Simulation summary

[HSE06 ΔSCF on r2SCAN+rVV10 geometries] (101)-oriented α-cristobalite SiO2 with a single-silanol surface concentration of 4.9 × 10¹⁴ cm⁻², O atom (in a molecule with no bond to the surface; bonded to H and C; donating an H bond to O) of intact adsorbed tBuCOOH, coverage 0.61 per nm² (remark: its lab check passed, but had no case like this): O 1s XPS peak position on a binding-energy scale zeroed at the adsorbate-free surface's vacuum level and calibrated with one measured line = 539.38 eV, O 1s relative binding energy (substrate line set to zero) = 1.43 eV